Simulation summary

GFN1-xTB (tight binding) run on 4H-germanium, -2.4% uniaxial strain along [11-20], other dimensions held finished: total energy per atom referenced to zero strain = 5.403 meV atom⁻¹, uniaxial stress (tension positive) = -3.055 GPa
PBEsol run on TaIrSi (space group #216), -1.5% biaxial strain in the (001) plane finished: total energy per atom referenced to zero strain = 7.010 meV atom⁻¹, average in-plane stress (σxx + σyy)/2 (tensile > 0) = -4.337 GPa